{"compound": "bct indium metal", "system": "(001) face, 9.1 Å thick", "method": "DFT-PBEsol", "remark": "doubtful: the k-mesh, or the interpolation on it, may be too coarse", "surface energy γ [J m⁻²]": 0.52, "lab value": "In (I4/mmm): mean surface energy 0.6 J/m²"}
{"compound": "beta-brass (CuZn)", "system": "(110) face, 8.4 Å thick", "method": "DFT-PBE", "surface energy γ [J m⁻²]": 1.10}
{"compound": "monoclinic NiCu", "space_group": "C2/m", "system": "(110) face, 7.1 Å thick", "method": "MACE-MPA-0 (machine-learned potential)", "surface energy γ [J m⁻²]": 2.06}
{"compound": "trigonal Zr3CN2", "space_group": "P-3m1", "system": "(10-10) face, 11.3 Å thick", "method": "DFT-PBE", "remark": "doubtful: it includes the strain energy of another functional's geometry", "surface energy γ [J m⁻²]": 2.69}
{"compound": "rhombohedral scandium orthoaluminate (ScAlO3)", "space_group": "R3c", "system": "(11-20) face, 7.7 Å thick", "method": "DFT-PBE", "surface energy γ [J m⁻²]": 1.41}
{"compound": "Pb3SeTe2", "space_group": "I4/mmm", "system": "(110) surface, 6.3 Å film", "method": "PBE+rVV10L", "remark": "doubtful: it includes the strain energy of another functional's geometry", "surface energy γ [J m⁻²]": 0.25}
{"compound": "tetragonal ordered Zr0.5Ti0.5N", "space_group": "P4/mmm", "system": "(110) face, 6.6 Å thick", "method": "PET-OMat-S (machine-learned potential)", "surface energy γ [J m⁻²]": 1.05}
{"compound": "trigonal Ta2NbC3", "space_group": "P-3m1", "system": "(10-10) face, 5.5 Å thick", "method": "PET-OMat-S (machine-learned potential)", "surface energy γ [J m⁻²]": 3.06}
{"compound": "monoclinic TaVO5", "space_group": "P21/m", "system": "(010) face, 3.7 Å thick", "method": "DFT-PBEsol", "surface energy γ [J m⁻²]": 0.54}
{"compound": "trigonal Si2CGe", "space_group": "P3m1", "system": "(11-20) face, 8.6 Å thick", "method": "DFT (LDA)", "remark": "doubtful: it includes the strain energy of another functional's geometry", "surface energy γ [J m⁻²]": 0.55}
{"compound": "CdHgZn2S4", "space_group": "Cm", "system": "(010) surface, 3.9 Å film", "method": "DFT-PBE", "remark": "doubtful: it includes the strain energy of another functional's geometry", "surface energy γ [J m⁻²]": 0.30}
{"compound": "monoclinic ordered Mg0.6Zn0.4O", "space_group": "C2/m", "system": "(100) face, 4.4 Å thick", "method": "rigid-ion Morse (force field)", "surface energy γ [J m⁻²]": 2.89}
{"compound": "tetragonal ordered Ba0.5Sr0.5O", "space_group": "P4/mmm", "system": "(110) face, 10.9 Å thick", "method": "PBE+rVV10L", "remark": "doubtful: it includes the strain energy of another functional's geometry", "surface energy γ [J m⁻²]": 0.46}
{"compound": "sinoite (disilicon dinitride oxide)", "system": "(010) face, 11.1 Å thick", "method": "PET-OMat-S+D3(BJ) (machine-learned potential)", "surface energy γ [J m⁻²]": 2.32}
{"compound": "monoclinic TiGeSi", "space_group": "C2/c", "system": "(001) face, 6.5 Å thick", "method": "DFT-PBEsol", "surface energy γ [J m⁻²]": 1.93}
{"compound": "trigonal niobium subcarbide (Nb2C)", "space_group": "P-3m1", "system": "(11-20) face, 7.8 Å thick", "method": "DFT-PBE", "surface energy γ [J m⁻²]": 2.95}
{"compound": "Pd2GeSi", "space_group": "Pmn21", "system": "(100) surface, 6.9 Å film", "method": "MACE-MPA-0 (machine-learned potential)", "surface energy γ [J m⁻²]": 1.18}
{"compound": "CuPt-ordered InAlP2", "space_group": "R3m", "system": "(11-20) surface, 6.0 Å film", "method": "PET-MAD-S 1.6 (machine-learned potential)", "surface energy γ [J m⁻²]": 0.87}
{"compound": "rhombohedral ScVNO", "space_group": "R3m", "system": "(11-20) face, 6.0 Å thick", "method": "DFT-PBEsol", "remark": "doubtful", "surface energy γ [J m⁻²]": 2.22}
{"compound": "trigonal Pb3S2Se", "space_group": "P-3m1", "system": "(10-10) face, 11.0 Å thick", "method": "DFT-PBEsol", "surface energy γ [J m⁻²]": 0.45}
{"compound": "cubic tin monotelluride", "system": "(001) face, 12.8 Å thick", "method": "DFT (LDA)", "surface energy γ [J m⁻²]": 0.29}
{"compound": "cubic disodium sulfide (Na2S)", "space_group": "Fm-3m", "system": "(110) face, 6.8 Å thick", "method": "DFT (LDA)", "surface energy γ [J m⁻²]": 0.49}
{"compound": "rhombohedral Li2TaNbO6", "space_group": "R-3", "system": "(11-20) face, 10.4 Å thick", "method": "DFT-PBEsol", "remark": "doubtful: it includes the strain energy of another functional's geometry", "surface energy γ [J m⁻²]": 1.13}
{"compound": "monoclinic ordered W0.5Mo0.5", "space_group": "P21/m", "system": "(001) face, 10.4 Å thick", "method": "EAM (force field)", "surface energy γ [J m⁻²]": 2.49}